Computed values

DFT (r2SCAN) predicts that La2PtGe in P21/m has a ΔH_f of -1.1 eV per atom.